Calculated properties

Q: What does harmonic transition-state theory on RPBE//rev-vdW-DF2 give for the reaction Mo((CH3)3CN)(N(CH3)2)2* → Mo((CH3)3CN)(N(CH3)2)* + N(CH3)2* on Mo(321) (remark: a ligand is bound by another atom than usual)?
A: The log₁₀(k_−1/s⁻¹), reverse step, per site with θ = 1 for each reacting adsorbate, T = 300 °C is -4.4.

Q: What does harmonic transition-state theory on RPBE//rev-vdW-DF2 give for the dissociation of SiH3N(C(CH3)(NCH3))(CH3)* into SiH2N(C(CH3)(NCH3))(CH3)* and H* on Ru(10-15) (remark: it probably has a faster way to split)?
A: The log₁₀(k_−1/s⁻¹), reverse step, per site with θ = 1 for each reacting adsorbate, T = 300 °C is 9.3 and the common logarithm of the reaction probability per molecule striking the surface from the gas at 300 °C is 0.0.

Q: What does harmonic transition-state theory on optB88-vdW//rev-vdW-DF2 give for SiH* → H* + Si* on Si-terminated tetragonal MoSi2(112) (remark: the same calculation in rev-vdW-DF2 missed its lab check on barriers; the saddle is mainly another motion than the bond's breaking)?
A: The log₁₀(k_−1/s⁻¹), reverse step, per site with θ = 1 for each reacting adsorbate, T = 300 °C is 5.5.

Task: estimate the harmonic transition-state theory on optB88-vdW//rev-vdW-DF2 result for the reaction SiFN(CH3)2* → N(CH3)2* + SiF* on Si-terminated C54-TiSi2(111) (remark: the same calculation in rev-vdW-DF2 missed its lab check on barriers; a lower minimum than the products' lies just after the saddle).
Answer: log₁₀(k_−1/s⁻¹), reverse step, per site with θ = 1 for each reacting adsorbate, T = 300 °C 10.1